| crystal | symmetry | case | theory | remark | highest optical phonon frequency at Γ [cm^-1] |
|---|---|---|---|---|---|
| triclinic KSeO₄ | #2 | - | DFT (r2SCAN) | without LO-TO splitting | 963 |
| EuMnSbF | Pmmn | at 3 GPa | DFT (r2SCAN) | without LO-TO splitting | 274 |